Relaxed structures from a DFT study of these cases:
- the reaction Mg(PF3)* + PF3(g) → Mg(PF3)2* at a top Mg atom (originally bonded to 5 Cl) on MgCl2(10-14)
- the reaction Mg(PF3)2* + 2 Cl* → Mg vacancy + MgCl2(PF3)2(g) at a top Mg atom (originally bonded to 5 Cl) on MgCl2(10-14)
- the reaction Mg* + 2 Cl* → Mg vacancy + MgCl2(g) at a top Mg atom (originally bonded to 5 Cl) on MgCl2(10-14)
- the reaction Mg* + 2 Cl* + 2 PF3(g) → Mg vacancy + MgCl2(PF3)2(g) at a top Mg atom (originally bonded to 5 Cl) on MgCl2(10-14)
- the etch reaction MgCl2(s) + 2 PF3(g) → MgCl2(PF3)2(g) of bulk MgCl2 (R-3m)
- a top Mg atom (originally bonded to 5 Cl) carrying 1 PF3 on MgCl2(10-14)
- a top Mg atom (originally bonded to 5 Cl) carrying 2 PF3 on MgCl2(10-14)

They can include metastable forms and reference structures, such as a clean host or a free molecule. Learned potentials proposed many of the starting structures, and made any amorphous part.

A slab (48 Cl, 6 F, 24 Mg and 2 P atoms), relaxed in r2SCAN+rVV10 with the first 18 atoms held:
80
Lattice="13.0282 0 0 -5.1109 11.9838 0 0 0 27.5" pbc="T T F"
Cl 9.892 1.832 6.002
Cl 6.869 3.83 6.003
Cl 3.846 5.826 6.003
Cl 0.823 7.823 6.002
Cl -2.2 9.82 6
Cl 7.805 11.818 6
Cl 5.068 1.102 6.438
Cl 2.045 3.099 6.439
Cl -0.978 5.096 6.438
Cl 9.027 7.093 6.437
Cl 6.004 9.091 6.437
Cl 2.981 11.088 6.437
Mg 7.574 1.609 6.532
Mg 4.551 3.606 6.533
Mg 1.528 5.603 6.533
Mg -1.496 7.6 6.531
Mg 8.51 9.597 6.531
Mg 5.486 11.595 6.531
Mg 4.953 0.938 8.923
Mg 1.944 2.948 8.929
Mg -1.081 4.94 8.915
Cl 1.404 5.403 8.949
Mg 8.927 6.941 8.929
Cl -1.631 7.407 8.948
Mg 5.898 8.921 8.921
Mg 2.85 10.89 8.873
Cl 7.428 1.379 8.957
Cl -0.499 2.512 9.01
Cl 4.423 3.395 8.961
Cl 9.485 4.523 9.01
Cl 3.449 8.451 8.957
Cl 8.366 9.397 8.959
Cl 0.371 10.484 8.957
Cl 5.333 11.37 8.956
Cl 2.488 0.52 9.052
Cl 6.481 6.489 9.052
Cl 2.774 10.775 11.321
Cl 4.939 0.863 11.43
Cl 1.913 2.916 11.434
Cl -1.075 4.949 11.388
Cl 8.911 6.901 11.434
Cl 5.835 8.879 11.429
Mg -0.585 2.502 11.53
Mg 9.509 4.441 11.53
Cl 0.906 7.949 11.549
Mg 3.392 8.386 11.468
Mg 0.334 10.406 11.468
Mg 2.473 0.517 11.585
Cl 10.06 2.084 11.605
Cl 4.015 5.965 11.624
Mg 6.484 6.474 11.585
Cl -2.137 10.03 11.624
Cl 0.006 0.083 11.888
Cl 7.053 4.035 11.889
F 7.749 0.78 13.495
F 4.66 11.43 13.495
Cl -0.397 2.719 14.002
Cl 9.636 4.699 14.003
Mg 0.861 7.88 13.989
Cl 3.351 8.416 13.984
Cl 0.378 10.38 13.984
Cl 2.639 0.531 14.11
Mg 3.941 5.938 14.067
Cl 6.432 6.633 14.11
Mg -2.134 9.951 14.067
P 9.065 0.575 14.3
Mg 0.191 0.254 14.394
Mg 7.138 4.273 14.394
Cl 1.623 5.708 14.65
Cl -1.436 7.729 14.652
Cl 4.799 3.824 14.767
Cl 8.613 9.91 14.766
Mg 10.421 2.631 15.148
F 3.383 11.694 15.458
Cl 11.596 0.605 16.169
Cl 8.096 2.915 16.168
P -1.662 4.049 17.229
F -0.131 4.212 17.407
F -2.113 5.52 17.418
F 10.999 3.481 18.626

A slab (48 Cl, 6 F, 24 Mg and 2 P atoms), relaxed in r2SCAN+rVV10 with the first 18 atoms held:
80
Lattice="13.0282 0 0 -5.1109 11.9838 0 0 0 27.5" pbc="T T F"
Cl 9.892 1.832 6.002
Cl 6.869 3.83 6.003
Cl 3.846 5.826 6.003
Cl 0.823 7.823 6.002
Cl -2.2 9.82 6
Cl 7.805 11.818 6
Cl 5.068 1.102 6.438
Cl 2.045 3.099 6.439
Cl -0.978 5.096 6.438
Cl 9.027 7.093 6.437
Cl 6.004 9.091 6.437
Cl 2.981 11.088 6.437
Mg 7.574 1.609 6.532
Mg 4.551 3.606 6.533
Mg 1.528 5.603 6.533
Mg -1.496 7.6 6.531
Mg 8.51 9.597 6.531
Mg 5.486 11.595 6.531
Mg 4.962 0.944 8.913
Mg 1.926 2.941 8.933
Mg -1.087 4.922 8.924
Mg 8.925 6.927 8.927
Mg 5.901 8.928 8.917
Mg 2.861 10.91 8.882
Cl 2.5 0.515 9.017
Cl 7.432 1.392 8.954
Cl -0.516 2.498 9.006
Cl 4.409 3.393 8.963
Cl 9.483 4.505 8.997
Cl 1.391 5.393 8.954
Cl 6.472 6.496 9.024
Cl -1.634 7.389 8.954
Cl 3.449 8.474 8.953
Cl 8.37 9.389 8.959
Cl 0.387 10.492 8.951
Cl 5.342 11.376 8.955
Cl 2.788 10.81 11.339
Cl 4.941 0.863 11.419
Cl 1.863 2.878 11.446
Cl -1.101 4.888 11.419
Cl 8.889 6.865 11.424
Cl 5.833 8.874 11.433
Mg 2.486 0.491 11.524
Mg -0.646 2.439 11.547
Mg 9.482 4.372 11.513
Cl 3.986 5.973 11.539
Mg 6.46 6.454 11.548
Cl 0.909 7.958 11.507
Mg 3.386 8.405 11.458
Mg 0.354 10.412 11.458
Cl 10.008 2.018 11.625
Cl -2.112 10.001 11.59
Cl -5.089 11.978 11.717
Cl 7.011 4.005 11.784
Mg 0.847 7.83 13.94
F 3.834 11.543 13.873
Cl 2.599 0.478 14.034
Cl 9.537 4.695 13.982
Mg 3.863 5.856 13.97
Cl 3.325 8.348 13.977
Mg -2.098 9.921 14.033
Cl 0.388 10.356 13.977
Cl -0.553 2.424 14.067
Cl 6.353 6.548 14.073
Mg 0.17 0.076 14.16
Mg 7.016 4.176 14.271
Cl 1.544 5.619 14.511
Cl 4.674 3.711 14.574
Cl -1.444 7.683 14.588
F 6.1 11.486 14.552
Cl 8.666 9.839 14.798
P 9.821 0.27 14.941
Mg 10.289 2.893 15.496
Cl 7.873 2.784 16.013
F 4.316 11.363 16.143
Cl 11.379 1.58 17.084
F 9.958 6.257 17.235
P 10.777 4.934 17.265
F -0.815 5.515 17.393
F 10.531 4.532 18.744

A slab (48 Cl, 6 F, 24 Mg and 2 P atoms), relaxed in r2SCAN+rVV10 with the first 18 atoms held:
80
Lattice="13.0282 0 0 -5.1109 11.9838 0 0 0 27.5" pbc="T T F"
Cl 9.892 1.832 6.002
Cl 6.869 3.83 6.003
Cl 3.846 5.826 6.003
Cl 0.823 7.823 6.002
Cl -2.2 9.82 6
Cl 7.805 11.818 6
Cl 5.068 1.102 6.438
Cl 2.045 3.099 6.439
Cl -0.978 5.096 6.438
Cl 9.027 7.093 6.437
Cl 6.004 9.091 6.437
Cl 2.981 11.088 6.437
Mg 7.574 1.609 6.532
Mg 4.551 3.606 6.533
Mg 1.528 5.603 6.533
Mg -1.496 7.6 6.531
Mg 8.51 9.597 6.531
Mg 5.486 11.595 6.531
Cl 9.467 4.509 8.816
Mg 4.941 0.926 8.923
Mg 1.921 2.911 8.938
Mg -1.074 4.91 8.907
Mg 8.925 6.933 8.907
Mg 5.891 8.934 8.915
Mg 2.871 10.929 8.922
Cl 2.504 0.494 9.001
Cl 7.413 1.39 8.96
Cl -0.519 2.493 8.959
Cl 4.404 3.379 8.964
Cl 1.387 5.379 8.958
Cl 6.467 6.495 8.975
Cl -1.642 7.373 8.957
Cl 3.441 8.494 8.973
Cl 8.365 9.369 8.968
Cl 0.415 10.488 8.961
Cl 5.341 11.374 8.961
Mg 9.425 4.267 11.231
Cl 9.944 2 11.429
Cl 1.84 2.83 11.435
Cl -1.208 4.837 11.399
Cl 8.87 6.708 11.448
Cl 5.829 8.827 11.43
Cl 2.78 10.814 11.435
Cl 4.887 0.82 11.458
Mg -0.692 2.332 11.501
Cl 3.942 5.936 11.48
Mg 6.405 6.437 11.466
Cl 0.91 7.922 11.457
Mg 3.376 8.41 11.48
Cl -2.105 9.923 11.461
Mg 0.339 10.377 11.467
Mg 2.405 0.413 11.551
Cl 6.955 3.952 11.552
Cl 7.918 11.925 11.602
Cl -0.559 2.426 13.939
Mg 6.706 3.989 13.931
Mg 3.751 5.76 13.895
Mg 0.754 7.706 13.875
Mg -2.303 9.691 13.878
Cl 5.326 11.558 13.899
Cl 2.405 0.18 14.047
Cl 6.273 6.354 13.999
Cl 3.26 8.239 13.974
Cl 0.259 10.201 13.989
Mg 7.777 11.713 14.193
Cl 8.426 9.399 14.322
Cl -1.555 7.474 14.407
Cl 4.504 3.52 14.491
Cl 1.467 5.503 14.461
Cl 8.811 3.315 14.64
Mg 10.636 1.511 15.266
P 7.723 0.06 15.58
F 2.786 10.654 16.269
F 8.992 0.774 16.371
Cl 12.377 0.352 16.515
F 6.638 0.646 16.551
P 11.365 3.416 17.104
F -0.14 3.704 17.126
F 10.839 4.882 17.112
F 11.145 3.067 18.606

A slab (48 Cl, 6 F, 24 Mg and 2 P atoms), relaxed in r2SCAN+rVV10 with the first 18 atoms held:
80
Lattice="13.0282 0 0 -5.1109 11.9838 0 0 0 27.5" pbc="T T F"
Cl 9.892 1.832 6.002
Cl 6.869 3.83 6.003
Cl 3.846 5.826 6.003
Cl 0.823 7.823 6.002
Cl -2.2 9.82 6
Cl 7.805 11.818 6
Cl 5.068 1.102 6.438
Cl 2.045 3.099 6.439
Cl -0.978 5.096 6.438
Cl 9.027 7.093 6.437
Cl 6.004 9.091 6.437
Cl 2.981 11.088 6.437
Mg 7.574 1.609 6.532
Mg 4.551 3.606 6.533
Mg 1.528 5.603 6.533
Mg -1.496 7.6 6.531
Mg 8.51 9.597 6.531
Mg 5.486 11.595 6.531
Cl 9.467 4.507 8.796
Mg 4.94 0.924 8.924
Mg 1.92 2.91 8.936
Mg -1.069 4.914 8.901
Mg 8.92 6.936 8.905
Mg 5.891 8.93 8.921
Mg 2.87 10.926 8.925
Cl 2.498 0.495 8.994
Cl 7.415 1.391 8.96
Cl -0.527 2.494 8.96
Cl 4.405 3.379 8.964
Cl 1.389 5.379 8.957
Cl 6.468 6.488 8.991
Cl -1.645 7.374 8.955
Cl 3.446 8.492 8.98
Cl 8.362 9.369 8.968
Cl 0.416 10.488 8.962
Cl 5.342 11.374 8.962
Mg 9.429 4.279 11.194
Cl 1.837 2.83 11.43
Cl -1.208 4.846 11.386
Cl 8.871 6.705 11.446
Cl 5.837 8.818 11.442
Cl -2.112 9.925 11.446
Cl 2.783 10.818 11.432
Mg 2.399 0.409 11.546
Cl 4.881 0.822 11.451
Cl 9.936 2.023 11.488
Mg -0.691 2.342 11.5
Cl 3.945 5.937 11.492
Mg 6.406 6.425 11.493
Cl 0.92 7.92 11.457
Mg 3.381 8.416 11.494
Mg 0.338 10.377 11.475
Cl 6.976 3.935 11.589
Cl 7.905 11.931 11.6
Cl -0.559 2.451 13.932
Mg 3.733 5.766 13.906
Mg 0.75 7.734 13.88
Mg -2.282 9.692 13.868
Cl 5.321 11.535 13.924
Cl 2.392 0.18 14.036
Mg 6.652 3.907 13.962
Cl 6.276 6.297 14.027
Cl 3.269 8.246 13.989
Cl 0.251 10.204 13.973
Mg 7.777 11.686 14.179
Cl 8.439 9.383 14.31
Cl -1.56 7.467 14.396
Cl 4.427 3.506 14.471
Cl 1.449 5.528 14.479
Cl 8.617 3.062 14.881
Mg 10.643 1.521 15.226
F 2.459 11.723 16.05
Cl 12.414 0.364 16.499
P 8.919 0.064 16.758
F 10.858 4.915 16.992
P 11.354 3.441 17.055
F 4.272 10.605 17.087
F -0.151 3.7 17.181
F 8.363 0.465 18.162
F 11.021 3.131 18.547

A molecule (2 Cl, 6 F, 1 Mg and 2 P atoms), relaxed in r2SCAN+rVV10:
11
pbc="F F F"
Mg -0.643 1.407 -0.463
Cl -2.331 0.7 -1.704
Cl 0.714 2.837 0.54
P 1.671 0.066 -0.99
F 1.895 -1.224 -1.832
F 2.328 -0.393 0.342
F 2.807 0.943 -1.571
P -1.413 -0.632 1.177
F -2.929 -0.678 1.484
F -0.862 -1.037 2.575
F -1.237 -1.99 0.441
